Calculated properties

Within transition-state theory on rev-vdW-DF2//r²SCAN+rVV10, diethylzinc adsorbed on a full inhibitor layer of (dimethylamino)trimethylsilane (bound by SiMe3(NMe2) → SiC5H14N* + ½ H2; 2.0 per nm²) on bare Mo(110) surface (A = 1.54 nm², P = 10 Pa) (remark: not checked against measurements; the adsorbed precursor has a lower state, perhaps behind a barrier; the inhibitors move aside, over an unknown barrier; with estimated vibrations) is found to have a log10(equilibrium coverage) of the molecularly adsorbed species at 250 °C, as a fraction of sites and with reactions neglected of -4.9.